Computed values

According to r2SCAN meta-GGA, rhombohedral barium fluosilicate [R-3, no. 148] has a calculated band gap of 8.52 eV.